According to r2SCAN, monoclinic Be₂MgRb₂Se₄ (C2/m) has a formation energy of -1.22 eV per atom.

At the r2SCAN level, orthorhombic RhRuNiTa (Pmmm) shows a nearest-neighbour bond length d(Ni–Rh) of 2.65 Å and a nearest-neighbour bond length d(Ta–Ru) of 2.65 Å.

At the r2SCAN+SOC level, 36H-SiC shows a spin splitting ΔE_VB of 0.00 meV and a conduction band spin-splitting energy of 0.00 meV.

According to r2SCAN, Ag2PbSiS4 (I222) has an energy spacing of the two uppermost valence bands of 1.62 eV.

At the r2SCAN level, monoclinic Au₂Pd₈Ta (C2/m) shows a L* of 84, a CIELAB a* (+ red, − green) of 0.00, a colour coordinate b* of 4 and a CIELAB chroma C* of 4.

According to r2SCAN+rVV10, trigonal ScSiTe₃ (P3̄1m) has a hole eff. mass (ab plane) of 0.32 m₀ and an effective hole mass along the crystallographic c axis of 3.1 m₀.

According to r2SCAN, VNi9Si2 (P4/mmm) has an avg. spin mag. moment per V (own + induced) of 0.20 Bohr magnetons.

At the r2SCAN level, rhombohedral Sr₆YAlB₆O₁₈ (R3̄) shows a 4d orbital population per Y atom (occupied states) of 1.1, a centroid of the occupied Y 4d PDOS (E_VBM = 0) of -3.09 eV, a 3p orbital population per Al atom (occupied states) of 0.8, a centroid of the occupied Al 3p PDOS (E_VBM = 0) of -4.90 eV, a 2p orbital population per B atom (occupied states) of 1.1 and a centroid of the occupied B 2p PDOS (E_VBM = 0) of -4.04 eV.